First-principles data

Sc$_{3}$Pd$_{2}$GaSn$_{3}$ (space group P-6, No. 174) was studied in DFT-r2SCAN, where its V/N equals 20.1 Å³ per atom.